Calculated properties

Task: estimate the GGA-PBE result for FeGaNiPt (F-43m).
Answer: density ρ 11.69 g cm⁻³, mean NN distance 2.596 Å, a-axis lattice constant 5.996 Å and mean bond length between the Fe site and its 8 nearest neighbours 2.596 Å

Q: What does GGA-PBEsol give for hafnium germanate (P-4m2)?
A: The density ρ is 8.395 g cm⁻³, the a-axis lattice constant is 3.415 Å and the c-axis lattice parameter is 5.344 Å.

Task: estimate the GGA-PBE result for gallium(III) antimonide-I.
Answer: density ρ 5.294 g cm⁻³, mean NN distance 2.692 Å, a-axis lattice constant 6.217 Å and mean bond length between the Sb site and its 4 nearest neighbours 2.692 Å
Experimentally, it has a density of 5.613 g/cm³ (cubic, 298 K) and a = 6.095 Å (zincblende, 77 K).

Q: What does GGA-PBE give for O6Pb2SnTi (P4/mmm)?
A: The density ρ is 8.459 g cm⁻³, the mean NN distance is 2.156 Å, the a-axis lattice constant is 4.060 Å, the c-axis lattice parameter is 8.061 Å and the mean bond length between the Sn site and its 6 nearest neighbours is 2.051 Å.

Q: What does r²SCAN give for C2NTa3V3 (P3)?
A: The density ρ is 11.08 g cm⁻³, the mean NN distance is 2.065 Å, the a-axis lattice constant is 5.188 Å, the c-axis lattice parameter is 4.716 Å and the mean bond length between the V site and its 3 nearest neighbours is 2.028 Å.

Q: What does rev-vdW-DF2 give for Ge2Mn2Se3Te (Pm)?
A: The density ρ is 5.786 g cm⁻³, the mean NN distance is 2.679 Å, the a-axis lattice constant is 3.991 Å, the lattice constant b is 3.955 Å, the c-axis lattice parameter is 11.27 Å and the conventional unit cell angle β is 90.53 °.

Task: estimate the PBE+D3(BJ) result for AsGaS2Se2 (Pm).
Answer: density ρ 4.910 g cm⁻³, mean NN distance 2.470 Å, a-axis lattice constant 5.902 Å, lattice constant b 3.465 Å, c-axis lattice parameter 6.064 Å and conventional unit cell angle β 90.08 °

Task: estimate the GGA-PBEsol result for ordered Ta0.5Nb0.5C (P-6).
Answer: density ρ 10.37 g cm⁻³, mean NN distance 2.155 Å, a-axis lattice constant 5.246 Å, c-axis lattice parameter 6.005 Å and mean bond length between the C site and its 5 nearest neighbours 2.178 Å